Computed values

We ran HSE06@PBE on GaN and found that its calculated bandgap is 2.93 eV. In experiments on GaN (P63mc), the band gap is 3.44 eV (2H, direct).
We ran DFT (PBE) on CuAgAl2S4 (space group I-4) and found that its electron band mass is 0.21 m₀.
When the (010) surface of In2Ga2PAs3 (space group Cm) (8.2 Å film) is calculated with PW91, the VBM depth below vacuum is 5.01 eV.
When a sheet of Zn2PI (space group R3m) (2 layers) is calculated with PBE+D3(BJ) (remark: doubtful), the CBM depth below vacuum is 3.40 eV.
We ran PBE0@PBE on the Ba2HF3 (11-20) surface (space group R3m) (8.7 Å film) and found that its CBM depth below vacuum is 0.42 eV.
When Se_Mo^{0} (site 4 of 4) in ordered MoS1.25Se0.75 (space group P3m1) (36-atom cell, from the pure elements) is calculated with SevenNet-0 (machine-learned potential) (remark: doubtful: it includes the strain energy of another functional's geometry), the E_f is 4.91 eV.
When spinel CdAl2S4 is calculated with DFT-LDA (remark: doubtful: it includes the strain energy of another functional's geometry), the ΔEf is -1.10 eV per atom.
When the (11-20) surface of TiS (space group P-6m2) (8.1 Å film) is calculated with DFT (PBEsol), the surface energy per unit area is 1.97 J m⁻².
When a 2D form of rucklidgeite (PbBi2Te4) (1 layer) is calculated with rVV10, the electron band mass is 0.09 m₀.
When IrCuAl2 (space group Pmmm) (under -3% of biaxial strain in the (100) plane) is calculated with r2SCAN meta-GGA, the density of states within about 0.4 eV of the Fermi energy is 0.279 states/eV per atom.
When Bi_Se in ordered SnS1.5Se0.5 (space group Pmc21) (1 in 4) is calculated with PBE+D3(BJ), the lattice parameter a is 3.695 Å, the length of lattice vector b is 6.426 Å, the c is 12.00 Å, the mean distance between the dopant and its 3 nearest neighbours is 3.073 Å and the ΔV/V (per-atom volumes) is 1.261 %.
When the Hf3SiO8 (010) surface (space group Cmmm) (9.9 Å film) is calculated with BLYP, the surface energy per unit area is 0.88 J m⁻².
We ran vdW-DF on Mo3CP2 (space group R32) and found that its density of states within about 0.4 eV of the Fermi energy is 0.433 states/eV per atom.
When ordered Sn0.625Si0.375 (space group P-43m) is calculated with PET-OMAD-S (machine-learned potential), the V/N is 28.8 Å³/atom.
We ran HSE06 hybrid DFT on the (110) surface of HgTe (space group F-43m) (7.1 Å film) and found that its VBM depth below vacuum is 5.41 eV. In the lab, HgTe (F-43m) shows an ionisation energy of 5.5 eV (photoelectric threshold).
We ran DFT (PBE) on Se_Sb (next to 1 Al and 3 Ga) in GaAl2AsSb2 (space group P3m1) (1 in 8) and found that its lattice parameter a is 4.292 Å, its c is 10.43 Å, its mean distance between the dopant and its 4 nearest neighbours is 2.630 Å and its ΔV/V (per-atom volumes) is -0.415 %.
When Fe3Co4Ni (space group Amm2) is calculated with EAM (force field), the V/N is 11.2 Å³/atom.
When the IrCo2 (001) surface (space group C2/c) (6.3 Å film) is calculated with DFT (PBE), the work function φ is 5.13 eV.
When Hg3SSeBr2 (space group C2) is calculated with DFT (PBEsol) (remark: doubtful: it includes the strain energy of another functional's geometry), the ΔEf is -0.39 eV per atom.
We ran DFT (PBE) on TaMoO4 (space group Pm) and found that its density of states within about 0.2 eV of the Fermi energy is 0.310 states/eV per atom.
We ran DFT (PBEsol) on a neutral H interstitial in RhO2 (space group P42/mnm) (24-atom cell, O-rich) and found that its E_f is -0.70 eV.
We ran r2SCAN meta-GGA on V_Si^{0} (site 2 of 4) in ordered Zr0.5Ti0.5Si2 (space group Amm2) (30-atom cell) and found that its density of states within about 0.4 eV of the Fermi energy is 0.274 states/eV per atom.
When In substituting for Pt in PtSeTe (space group P3m1) (1 in 9) is calculated with DFT-LDA, the density of states within about 0.4 eV of the Fermi energy is 0.305 states/eV per atom.
We ran SevenNet-0 (machine-learned potential) on Cu2InAlO4 (space group P-3m1) and found that its lowest zone-center optical phonon frequency (negative if imaginary) is 41.46 cm⁻¹.